At the r²SCAN level, FeBe3 (111) (space group Pm-3m, No. 221) shows a surface energy γ of 2.61 J/m².